Computed values

We ran PBEsol on CuInP4Sn2 [I-4] (+2.4% shear deformation between [100] and [001]) and found that its mean distance to the nearest neighbour is 2.369 Å, its shortest distance from Cu to its first shell of neighbours is 2.270 Å and its longest distance from Cu to its first shell of neighbours is 2.279 Å.
We ran LDA on a sheet of Ge4S4Te3Se and found that its mean distance to the nearest neighbour is 2.505 Å, its height between the outermost atoms is 3.274 Å, its lattice constant a is 6.980 Å and its mean distance from the Ge site to its first shell of neighbours is 2.531 Å.